Calculated properties

r2SCAN run on Ag2InGaF6 (C2/m) (remark: doubtful: two programs disagree under PBEsol) finished: effective mass of electrons = 0.68 m0